Computed values

tetragonal NbMo2Al intermetallic (P42/mmc, #131), wavelength: 633, thickness: 10 by DFT (PBEsol) => chroma 2, solar absorptance αs (flat surface) 37 %, daylight transmittance at a film thickness of 10 nm 15 %, hyperbolic bandwidth 0.00 eV, ΔR between polarizations at 633 nm 1 points, mean absorption cross section per unit volume of a small sphere in water at wavelengths from 400 to 700 nm 8.9 μm² per μm³
hexagonal PbTaS2 (lead tantalum sulfide) (P-6m2, #187), wavelength: 633, thickness: 10 by r2SCAN meta-GGA => chroma 2, solar absorptance αs (flat surface) 54 %, luminous transmittance T_lum at a film thickness of 10 nm 37 %, hyperbolic bandwidth 0.11 eV
hexagonal LuPdZn intermetallic (P-62m, #189), wavelength: 633, thickness: 10 by DFT (PBE) => chroma 6, solar absorptance αs (flat surface) 34 %, daylight transmittance at a film thickness of 10 nm 35 %, hyperbolic bandwidth 0.00 eV, ΔR between polarizations at 633 nm 3 points
cubic IrGaGe (iridium gallium germanide) (F-43m, #216), wavelength: 800, thickness: 10 by DFT (PBEsol) => chroma 6, solar absorptance αs (flat surface) 32 %, daylight transmittance at a film thickness of 10 nm 29 %, hyperbolic bandwidth 0.00 eV, ΔR between polarizations at 800 nm 0 points
orthorhombic LuPtB (lutetium platinum boride) (Pnma, #62), wavelength: 633, thickness: 10 by DFT (PBE) => chroma 2, solar absorptance αs (flat surface) 50 %, daylight transmittance at a film thickness of 10 nm 28 %, hyperbolic bandwidth 0.00 eV, ΔR between polarizations at 633 nm 7 points
Na2PtIn (F-43m), wavelength: 633, thickness: 10 by DFT (PBE) => chroma 15, solar absorptance αs (flat surface) 33 %, daylight transmittance at a film thickness of 10 nm 49 %, hyperbolic bandwidth 0.00 eV, ΔR between polarizations at 633 nm 0 points, mean absorption cross section per unit volume of a small sphere in water at wavelengths from 400 to 700 nm 31.8 μm² per μm³
Li2CaC6P (P3m1), wavelength: 633, thickness: 10 by DFT (PBE) => chroma 12, solar absorptance αs (flat surface) 62 %, luminous transmittance T_lum at a film thickness of 10 nm 76 %, hyperbolic bandwidth 1.13 eV
trigonal Tl4O (thallium oxide) (P-3m1, #164), wavelength: 633, thickness: 10 by r2SCAN meta-GGA => chroma 6, solar absorptance αs (flat surface) 38 %, daylight transmittance at a film thickness of 10 nm 29 %, hyperbolic bandwidth 0.00 eV, ΔR between polarizations at 633 nm 15 points